Computed values

Fe2Ga2S5 (space group P-3m1) (+2.4% [11-20] uniaxial strain, lateral dimensions fixed) was studied in optB86b-vdW (remark: not the ground state), where its magnetic moment equals 0.8 μB per atom.
Within B3LYP, Ga2BP3 (space group P3m1) is found to have a theoretical band gap of 2.2 eV.
Within r²SCAN+rVV10, Ba8SiGe3O16 (space group Pm) is found to have a formation energy per atom of -2.9 eV atom⁻¹.
Within r2SCAN, SrCaCdS3 (space group C2/c) is found to have a formation energy per atom of -1.9 eV atom⁻¹.